crystal	space group	method	remark	result
LuNi$_{2}$Si$_{3}$	I4/mmm	r2SCAN	the magnetic order is undecided	largest atomic moment 0.36 μB; magnetisation 0.00 T; size of the spin polarisation at Fermi level 0.0 %; lead of parallel spins over the best other order -0.6 meV per magnetic atom
Ti$_{4}$Mo$_{3}$Zn	R-3m	r2SCAN	-	magnetic moment 0.5 μB/atom
TlNb$_{3}$Te$_{3}$	P6$_{3}$/m	r²SCAN+rVV10	-	largest atomic moment 0.48 μB; magnetisation 0.00 T; size of the spin polarisation at Fermi level 0.0 %; lead of parallel spins over the best other order -24 meV per magnetic atom
Li$_{2}$ZnSiTe$_{4}$	I-42m	HSE06	-	volume 29 Å³/atom
Li$_{6}$Ir$_{7}$Al$_{16}$	Fm-3m	r2SCAN	-	magnetic moment 0.0 μB/atom
Ga(NH$_{2}$)F$_{2}$	Amm2	r²SCAN+rVV10	-	magnetic moment 0.0 μB/atom
Cs$_{2}$SnVBr$_{6}$	Fm-3m	r²SCAN+U+rVV10	-	magnetic moment 0.0 μB/atom
YBC	Cmcm	r²SCAN+rVV10	-	magnetic moment 0.0 μB/atom